Computed values

## aminated monoclinic HfO2(001) slab with 3.8 NH2 and 3.8 OH per nm², both in bridge sites, N atom (in C8H25HfN4; bonded to 2 C and Hf; one of 3 alike) of reacted Hf(NMe2)4 (turned into C8H25HfN4 (with H from the slab, on N and O)), coverage 0.95 per nm²
PBEsol ΔSCF on r²SCAN+rVV10 geometries results
remark: not checked against measurements; the surface is metastable, as it has a lower form; other products may be lower
N 1s ΔBE (ref.: N bound to 2 C and 1 Hf in gaseous Hf[N(CH3)2]4): -0.93 eV